Computed values

At the r2SCAN+rVV10//rev-vdW-DF2 level, Al(dmap)Cl2 adsorbed on Al-terminated NiAl(100) (dmap: 1-dimethylamino-2-propoxide) (remark: the same calculation in rev-vdW-DF2 missed its lab check on binding energies) shows a harmonic-oscillator adsorption free energy at 10 Pa, 200 °C of -1.40 eV, a harmonic-oscillator adsorption free energy at 10 Pa, 300 °C of -1.10 eV and a harmonic-oscillator adsorption free energy at 10 Pa, 400 °C of -0.81 eV. At the RPBE//rev-vdW-DF2 level, AlF adsorbate on Ni2Al3(10-11), Al-terminated (remark: the same calculation in rev-vdW-DF2 missed its lab check on binding energies) shows a harmonic-oscillator adsorption free energy at 10 Pa, 200 °C of -0.81 eV, a harmonic-oscillator adsorption free energy at 10 Pa, 300 °C of -0.58 eV and a harmonic-oscillator adsorption free energy at 10 Pa, 400 °C of -0.35 eV.